Computed values

Cs2Rb2Cu2PAs in Pm | r2SCAN meta-GGA | avg. NN distance at the Cu site (2 neighbors): 2.273 angstrom